Computed values

| Formula | Symmetry | Case | Method | Remark | Result |
|---|---|---|---|---|---|
| InRhF6 | #148 | point defect Mn_Rh, 1 of 4 replaced | BEEF-vdW | doubtful | net spin magnetisation per cell 4 μB |
| InGaS2 | I4/mcm | Cd substituting for Ga, 1 in 8 | AM05 | - | electronic density of states near the Fermi level (within about 0.4 eV) 0.206 states/eV per atom |
| MoTaS4 | P-6m2 | Sb substituting for S (next to 3 Mo), 1 in 16 | rev-vdW-DF2 | - | electronic density of states near the Fermi level (within about 0.4 eV) 0.522 states/eV per atom |
| La2Pd4Al3Si | #115 | point defect Pt_Pd (site 2 of 3), 1 of 16 replaced | MS0 | - | electronic density of states near the Fermi level (within about 0.4 eV) 0.605 states/eV per atom |
| La4Zn2In | #166 | neutral point defect O_i, simulation box of 28 atoms | GGA-PBEsol | - | electronic density of states near the Fermi level (within about 0.4 eV) 0.964 states/eV per atom |
| MnFe3Ni6 | #11 | - | GGA-PBEsol | - | volume per atom 11 Å³ per atom |
| ScBiSb2S3Te3 | #6 | - | HSE06+D3 | - | mixing energy relative to Bi2Sb2S3Te3 and Sc2Sb2S3Te3 in the Pm structure -10.80 meV/atom |
| Fe3Co4 | - | (001)-oriented film, ~10 Å thick ({100} of the parent cubic lattice), outermost Co replaced by Ni | r²SCAN | - | work function 4.4 eV |
| In2AlP2As | Cm | neutral P vacancy (site 3 of 4), 36-atom cell, from the pure elements | DFT-LDA | doubtful: it includes the strain energy of another functional's geometry | defect formation enthalpy ΔHf 2.7 eV |
| Au2SnS2Te | #36 | - | GGA-PBEsol | - | volume per atom 27 Å³ per atom |
| orthorhombic MgSiN2 | Pna21 | Ge substituting for N (site 2 of 2), 1 in 16 | r²SCAN | - | substitutional energy 7.1 eV |
| AuAgS4 | #13 | point defect Se_S (site 1 of 2), 1 of 16 replaced | GGA-PBEsol | - | substitutional energy 0.0 eV |
| La2Zn3Al6 | #157 | point defect Hf_La, 1 of 6 replaced | r²SCAN | - | lattice parameter along the a axis 7.708 Å; c 4.194 Å; average of the 15 shortest interatomic distances from the doping site 3.235 Å; ΔV_atom/V_atom -2.791 % |
| ordered Cd0.2Hg0.6Zn0.2Te | #160 | - | Stillinger-Weber (force field) | - | shear modulus (VRH average) 16.41 GPa; E_Hill 43.89 GPa; C11 71.28 GPa; C12 34.60 GPa; C13 30.88 GPa; C33 68.75 GPa |
| ordered MoS1.5Te0.5 | #10 | neutral point defect V_S (site 3 of 3), 24-atom host supercell, chemical potentials taken from the elemental phases | rVV10 | - | defect formation enthalpy ΔHf 3.0 eV |
| ordered Mg0.25Hg0.25Zn0.5Se0.75S0.25 | #8 | - | r²SCAN | - | volume per atom 24 Å³ per atom |
| CsFeI4 | P1 | - | GGA-PBEsol | - | net spin magnetisation per cell 20 μB; largest local magnetic moment (spin contribution) 3.548 μB |
| VCo3 | #221 | point defect Sb_Co, 1 of 24 replaced | DFT-LDA | - | electronic density of states near the Fermi level (within about 0.4 eV) 0.981 states/eV per atom |
| SrPdF5 | #15 | point defect Au_Pd, x_Au = 25% | GGA-PBEsol | - | lattice parameter along the a axis 9.569 Å; b 6.541 Å; c 8.606 Å; average of the 6 shortest interatomic distances from the doping site 2.166 Å; ΔV_atom/V_atom 2.922 % |
| CeY2In3 | P4/mmm | - | r²SCAN | - | electronic density of states near the Fermi level (within about 0.4 eV) 1.044 states/eV per atom; spin polarisation near the Fermi level 39.95 %; largest local magnetic moment (spin contribution) 1.189 μB |
| BaZrPd2Sb2(11-20) slab | #164 | 9.1-Å-thick slab | PET-OMat-S (machine-learned potential) | - | specific surface energy 0.8 J/m^2 |
| ordered AlP0.5As0.5 | #122 | - | HSE | - | lattice parameter along the a axis 5.578 Å; c 11.15 Å; density 3.061 g/cc; mean nearest-neighbour distance 2.397 Å; shortest interatomic contact 2.378 Å |
| Cu7P | #225 | neutral point defect V_Cu (next to 10 Cu and 2 P), simulation box of 32 atoms | HSE | - | electronic density of states near the Fermi level (within about 0.4 eV) 0.188 states/eV per atom |
| BaGaGeH | P3m1 | - | HSE | - | calculated Eg (direct) 0.832 eV |